Computed values

SG4 run on RbCd4P2As (R-3m) finished: formation energy = -0.2 eV per atom
PET-OMAD-S (machine-learned potential) run on BaSr2Zn intermetallic (P4mm) finished: volume = 41 Å³ per atom
r²SCAN run on ZrNiGe (P63mc), (11-20) surface, 8.1 Å film finished: mean distance to the nearest neighbour = 2.444 Å, distance between the film's outermost nuclei = 6.335 Å, shortest distance between two atoms = 2.415 Å
r²SCAN run on tiemannite (HgSe), Bi dopant on a Hg site (Bi_Hg), 1/16 substitution finished: lattice constant a = 6.242 Å, mean distance from the doped site to its 4 nearest neighbours = 2.847 Å, change in volume per atom = 2.452 %
r²SCAN run on Ta3NbMo2 (P4/mmm), (110) surface, 6.8 Å film finished: surface energy = 2.8 J/m²
HSE run on SrInAlTe4 (P4/nbm), (100) surface, 12.4 Å film finished: ionization energy = 6.0 eV
DD-RSH-CAM run on Al2AsP (P1), neutral interstitial H atom (H_i), 32-atom host supercell finished: theoretical widest gap near the Fermi level = 1.236 eV, theoretical gap between filled and empty levels = 0.000 eV
HISS run on Al3As2GaP2(11-20) surface (P3m1), 5.9 Å thick film finished: ionization energy = 6.3 eV
r²SCAN run on Ti2Ta5Nb intermetallic (I4/mmm), neutral vacancy on the Ta sublattice (V_Ta) (next to 8 Ta), 32-atom host supercell finished: density of states within about 0.4 eV of the Fermi level = 1.357 states/eV per atom
GGA-PBEsol run on Ru2CoNi intermetallic (P-6m2) finished: volume = 12 Å³ per atom
HISS run on BaFe2Si2 (barium iron silicide) (I4/mmm), (101) surface, 11.4 Å thick film finished: magnetic moment = 0.9 μB per atom
r²SCAN run on Mn5Fe intermetallic (Cmmm) (remark: doubtful) finished: magnetic moment = 1.0 μB per atom
r²SCAN run on Ta4RhCo intermetallic (P4/mcc), (101) surface, 7.8 Å thick film finished: density of states within about 0.2 eV of the Fermi level = 0.985 states/eV per atom
HSEsol+SOC run on In2BiTe (Cmcm), (001) surface, 12.3 Å film (remark: doubtful: the gap is so narrow that the bands may be crossed or inverted) finished: theoretical band gap = 0.1 eV
r²SCAN run on Ti3PdNi2 intermetallic (P4/mmm), (101) surface, 10.8 Å thick film finished: theoretical band gap = 0.0 eV
LAK run on MgSO4 (I41/amd), (100) surface, 9.9 Å film finished: theoretical smallest direct gap = 6.351 eV
r²SCAN run on SrCaNI (P63mc), S substituting for I, 1 in 8 finished: net spin moment of the cell = 1 μB, largest spin moment on one atom = 0.381 μB
PET-OMat-S (machine-learned potential) run on Pt3Ni4Ge4 (platinum nickel germanide) (P3m1), Fe dopant on a Pt site (Fe_Pt) (14-fold site), 1/9 substitution finished: substitution energy = 0.7 eV
HISS run on CuF3 (copper fluoride), neutral vacancy on the F sublattice (V_F) in a sheet, 32-atom host supercell (remark: doubtful) finished: electron affinity = 9.7 eV
r2SCAN+SOC run on Pt3AuSb8 (platinum gold antimonide) (R-3), (0001) surface, 7.5 Å thick film finished: density of states within about 0.2 eV of the Fermi level = 0.661 states/eV per atom
HSE run on ZnO (zinc oxide) (I4cm) finished: lattice constant a = 6.407 Å, lattice constant c = 5.213 Å, density = 5.052 g/cm³, mean distance to the nearest neighbour = 1.911 Å, shortest distance between two atoms = 1.911 Å; vs observed: ZnO (zincite, P63mc): density 5.68 g/cm³ (from specific gravity)
r2SCAN+D3(BJ) run on NbWMo2C2 (niobium tungsten molybdenum carbide) (P21), (001) surface, 12.1 Å thick film finished: density of states within about 0.2 eV of the Fermi level = 0.613 states/eV per atom
MACE-MPA-0 (machine-learned potential) run on HfGe2 (Cmcm) finished: formation energy = -0.5 eV per atom
vdW-DF2 run on Sc8As4S3 (C2/m), Ti substituting for Sc (next to 2 As and 3 S), 1 in 16 (remark: doubtful: it includes the strain energy of another functional's geometry) finished: substitution energy = 1.5 eV
GGA-PBEsol run on MnFe2Ni3 intermetallic (P4/nmm) finished: formation energy = 0.0 eV per atom
rev-vdW-DF2 run on WRu3Si2 (P4/mmm), neutral W vacancy, 24-atom cell, from the pure elements (remark: doubtful: it includes the strain energy of another functional's geometry) finished: formation energy = 2.9 eV
r²SCAN run on CaInVF6 (calcium indium vanadium fluoride) (P312), neutral interstitial O atom (O_i), 27-atom host supercell (remark: doubtful) finished: theoretical widest gap near the Fermi level = 0.814 eV
GGA-PBEsol run on NNp2Sb (R-3m) finished: theoretical band gap = 0.0 eV
GGA-PBEsol run on YSc2 intermetallic (P-3m1) finished: density of states within about 0.4 eV of the Fermi level = 1.657 states/eV per atom
rVV10 run on MoS3SeTa (Cm) finished: bulk modulus = 54 GPa
r²SCAN run on InLuPd6Sc3Y (Imm2) finished: formation energy = -0.9 eV per atom
HSE run on Rb2HgO2 (rubidium mercury oxide) (I4/mmm), (110) surface, 8.7 Å thick film finished: theoretical band gap = 3.5 eV